First-principles data

Crystal	Symmetry	System	Functional	Remark	Result
BaMnAl3	#221	neutral missing Al atom (v_Al), 40-atom simulation cell	LDA	-	density of states within about 0.4 eV of the Fermi level 0.529 states/eV per atom; spin polarisation near the Fermi level -7.37 %
Sc3In2Ga2N7	R3m	Si substituting for N (site 3 of 7), 14.3% Si	HSE06	-	calculated gap between filled and empty levels 0.000 eV
Y3Pt2Ni	#123	Cu-for-Ni substitution (Cu_Ni), 25% Cu substitution	optPBE-vdW	doubtful: the k-mesh, or the interpolation on it, may be too coarse	density of states within about 0.4 eV of the Fermi level 0.649 states/eV per atom
wurtzite-derived MgGeN2	-	Si-for-Ge substitution (Si_Ge), 1 out of 8	SCAN+rVV10	doubtful: it includes the strain energy of another functional's geometry	substitution energy -2.54 eV
Ru5Pt	P-6m2	-	PET-OMAD-S (machine-learned potential)	-	energy of formation 0.02 eV per atom
GeSi13	C2	neutral H interstitial, 56-atom cell	HSE06	-	calculated widest gap near the Fermi level 0.917 eV; calculated gap between filled and empty levels 0.000 eV
HfTi2MoN4	#10	-	PET-OMat-S (machine-learned potential)	-	elastic Debye temperature 588.9 K
ordered Sr0.5Ca0.5O2	#12	(010)-oriented surface, 4.7-Å-thick slab	PBEsol	-	electron affinity 1.33 eV
ErPdCu4	#216	-	r2SCAN	doubtful: the run may have ended in a false, metastable or unconverged electronic or spin state	density of states within about 0.4 eV of the Fermi level 1.084 states/eV per atom; spin polarisation near the Fermi level -58.37 %; largest spin moment on one atom 2.725 μB
PdAu6In2	#12	(100)-oriented surface, 8.9-Å-thick slab	HSE06	-	calculated band gap 0.00 eV
LiH3O2	#12	-	rev-vdW-DF2	doubtful	hole mass (harmonic mean over directions) 3.378 m_e
Mn2Co2SiGe	#187	-	r2SCAN	-	density of states within about 0.2 eV of the Fermi level 0.654 states/eV per atom; spin polarisation near the Fermi level -17.33 %; largest spin moment on one atom 3.123 μB